DFT results

At the transition-state theory on r²SCAN+rVV10 level, the reaction O-H* + Hf(MeCp)2Me(OMe) → O-Hf(MeCp)2(OMe)* + CH4 (Hf(MeCp)2Me(OMe) = methoxo(methyl)bis(methylcyclopentadienyl)hafnium) at a full inhibitor layer of butylphosphonic acid (bound by BuPO3H2 + OH* → PC4H10O3* + H2O; 3.4 per nm²), less one molecule per cell, on a-SiO2 with an OH site density of 4.1 sites/nm² (1.45 nm² surface unit cell, gas-phase pressure of 10 Pa) (remark: not checked against measurements; a spectator ligand has slipped on or left its metal; one patch of a glass that a learned potential made; the slab has a lower form; with estimated vibrations) shows a log10 of the net rate per site in s⁻¹ at 150 °C, ignoring competing reactions of -10.2, a log10 of the net rate per site in s⁻¹ at 250 °C, ignoring competing reactions of -9.0 and a log10 of the net rate per site in s⁻¹ at 350 °C, ignoring competing reactions of -8.1. According to r²SCAN on r²SCAN+rVV10 geometries, a C atom (in C8H11O2Si; bonded to H and 2 C; one of 5 alike) of the adsorbed product of the step Si-H* + SiPh(OMe)3 → Si-SiPh(OMe)2* + MeOH on Si(100)-(2×1), with one H on each dimer atom (coverage 0.85 per nm²) (remark: the product may have lower forms; less sure, as electrons probably drifted into a level that the hole pulls down) has a C Bader charge (core-hole state, incl. hole charge) of -1.23 e and an extra electrons in the adsorbate's Bader volumes with the core hole relative to the ground state (overestimate of charge transfer) of 0.37. At the ωB97M-V//ωB97X-D3(BJ) level, the gas-phase dissociative electron attachment e⁻ + TiCl(OMe)2 → TiCl(OMe) + OCH3⁻ (remark: not checked against measurements) shows a thermochemical threshold Eth(0 K) of 3.04 eV. According to transition-state theory on ωB97M-V//PBE0-D3(BJ), the gas-phase reaction Ti(C5Me5)(NMe2)3 → Ti(C5Me5)H(NMe2)2 + MeN=CH2 (remark: not checked against measurements) has a log10 of the HPL rate constant k∞ in s⁻¹ at 200 °C of -10.0, a log10 of the HPL rate constant k∞ in s⁻¹ at 300 °C of -6.0 and a log10 of the HPL rate constant k∞ in s⁻¹ at 400 °C of -3.2. According to HSE06, a Co_Si center in 3C-SiC (space group F-43m, cubic) (minimum-energy configuration at every charge state) (remark: not checked against measurements) has a variation in defect formation energy with Fermi level at the top of the valence band, charge state +1, isotropic volume change of -1.5% of -15 meV, a variation in defect formation energy with Fermi level at the top of the valence band, charge state +1, isotropic volume change of +1.5% of 15 meV, a strain-induced change in formation energy of the defect in charge state +1 with the Fermi level at the valence band maximum, most favourable orientation, (001) biaxial strain of -2% of 46 meV, a strain-induced change in formation energy of the defect in charge state +1 with the Fermi level at the valence band maximum, most favourable orientation, (001) biaxial strain of +2% of 166 meV, a strain-induced shift in formation energy for the lowest-energy defect orientation, uniaxial stress along [110], -1% strain, q = +1, EF = E_VBM of 60 meV and a strain-induced shift in formation energy for the lowest-energy defect orientation, uniaxial stress along [110], +1% strain, q = +1, EF = E_VBM of 45 meV. According to r²SCAN+rVV10, a (001)-oriented SrRuO3/P4mm-BaTiO3/SrRuO3 heterostructure with SrO-terminated electrodes under short-circuit boundary conditions (17 cation planes thick, ending in TiO2, cubic perovskite SrRuO3 strained to fit the film, abrupt single-domain model, with Zr in place of all the outermost cations at its top interface, polarized toward the top interface, planes counted from the interface that the polarization points away from) (remark: not checked against measurements) has a layer-resolved density of states at EF for cation layer 13 of 3.4e-05 per eV per cation, a layer-resolved density of states at EF for cation layer 14 of 6.6e-06 per eV per cation, a layer-resolved density of states at EF for cation layer 15 of 0.00064 per eV per cation, a layer-resolved density of states at EF for cation layer 16 of 0.00055 per eV per cation and a layer-resolved density of states at EF for cation layer 17 of 0.014 per eV per cation. According to r2SCAN, an O atom (bonded to 2 In and 1 Ga; 2.77 Å from the defect) at interstitial H (charge +1; as a hydroxyl; nearest metals Ga at 2.3 Å, In at 2.5 Å, In at 2.5 Å, Ga at 2.7 Å and Ga at 2.9 Å) in amorphous oxide of In and Ga in the atomic ratio 1:2 (remark: such values missed their lab check; a learned potential made the glass) has a C_Q(¹⁷O) of 5.88 MHz and an electric field gradient asymmetry parameter of 0.35. According to PBEsol on r²SCAN geometries, shear displacement of 1/6[11-2] across the (111) slip plane in Ru (space group Fm-3m, cubic) (3% tensile strain normal to the plane, including the work done against the constant normal stress) (remark: not checked against measurements) has an unstable stacking energy, atoms relaxed only perpendicular to the fault plane of 511 mJ/m² and a generalized stacking fault energy (GSFE) at the end of the slip path, relaxed only normal to the fault plane of -408 mJ/m². According to ωB97M-V/SMD//B3LYP-D4, the aqueous cleavage of the As-O bond of As(OH)2-OAs(OH)2 (a cluster model of the native oxide of a III-V compound of As) by water (3 further explicit waters, in pure water, associative path) (remark: this method missed its lab check) has an electronic energy of the reactant complex relative to the isolated reactants of -38.9 kJ/mol, an electronic energy change from the separated reactants to the first transition state (forming the As-O bond) of 40.1 kJ/mol, a ΔEel(separated reactants → intermediate adduct) of 39.4 kJ/mol and an electronic energy of the post-reactive complex measured from the reactants at infinite separation of -39.1 kJ/mol. According to HSE06, V_O + Cl near the interface of a-Al2O3 on bixbyite In2O3(001) (0.0 Å inside the bixbyite In2O3 layer, measured from interface 1) (remark: one site in one model; includes a wider rearrangement of the stack; not checked against measurements) has a ΔE_rxn of passivation at EF = (Ec + Ev)/2 of bixbyite In2O3 (reference: Cl2 molecules, negative = exothermic) of -2.38 eV and a passivation reaction energy (negative if exothermic) from HCl, releasing 1/2 H2 (Fermi level at mid-gap of bixbyite In2O3) of -1.40 eV. At the r2SCAN level, a Ga atom (neighbours O at 1.78, 1.80 and 1.80 Å; nearest metal Ga at 3.17 Å; 2.43 Å from the defect) at an O vacancy (charge +2; the missing O was bonded to 1 In, 1 Ga and 2 Zn; nearest metals In at 2.2 Å, Ga at 2.4 Å, Zn at 2.4 Å, Zn at 2.5 Å and In at 3.6 Å) in a-InGaZnO4 obtained at a quenching rate of 270 K ps⁻¹ (remark: such values missed their lab check; a learned potential made the glass) shows a ⁷¹Ga quadrupole coupling constant (C_Q) of 60.3 MHz and an electric field gradient asymmetry parameter of 0.20. According to r²SCAN+rVV10 on rescaled r²SCAN geometries, H bound to the Zr vacancy in ZrSi2 (space group Cmcm, orthorhombic) (H with 1 Si and 1 Zr neighbors) (remark: not checked against measurements) has a vacancy trapping energy of interstitial hydrogen neglecting zero-point energy (positive when trapping is favorable) of 0.48 eV.